{"compound": "intact Ga–O bond close to the Al2O3/Al0.25Ga0.75N(0001) interface", "system": "0.1 Å into the amorphous Al2O3 from interface 1, the Ga face, (0001), of Al0.25Ga0.75N against Al2O3, total charge 0, reaction: Ga-O + H2 → Ga-H + H-O", "method": "RPBE", "remark": "one path at one site in one model; not checked against measurements", "initial-state energy on the reaction path, measured from the bare neutral site and isolated H2 [eV]": 2.17, "E_TS relative to neutral site + H2(g) [eV]": 3.32, "energy of the final state with respect to the neutral site plus free H2 [eV]": 2.82}
{"compound": "O vacancy near the interface of SiO2 on polar 4H-SiC surfaces", "system": "2.6 Å into the amorphous SiO2 from interface 2, the C face, (000-1), of 4H-SiC against SiO2, total charge 0, reaction: Si-Si + H2 → Si-H + H-Si", "method": "RPBE", "remark": "one path at one site in one model; not checked against measurements", "initial-state energy on the reaction path, measured from the bare neutral site and isolated H2 [eV]": 0.23, "E_TS relative to neutral site + H2(g) [eV]": 2.40, "energy of the final state with respect to the neutral site plus free H2 [eV]": -0.50}
{"compound": "intact Ga–O bond close to the Al2SiO5/GaN(0001) interface", "system": "0.1 Å into the amorphous Al2SiO5 from interface 1, the Ga face, (0001), of GaN against Al2SiO5, total charge 0, reaction: Ga-O + H2 → Ga-H + H-O", "method": "RPBE", "remark": "one path at one site in one model; not checked against measurements", "initial-state energy on the reaction path, measured from the bare neutral site and isolated H2 [eV]": 1.35, "E_TS relative to neutral site + H2(g) [eV]": 2.60}
{"compound": "O vacancy in the interface region of GeO2 on Ge(001), model 2", "system": "1.5 Å into the Ge from interface 1, total charge 0, reaction: Ge-Ge + H2 → Ge-H + H-Ge", "method": "RPBE", "remark": "one path at one site in one model; not checked against measurements", "initial-state energy on the reaction path, measured from the bare neutral site and isolated H2 [eV]": 0.30, "E_TS relative to neutral site + H2(g) [eV]": 2.75}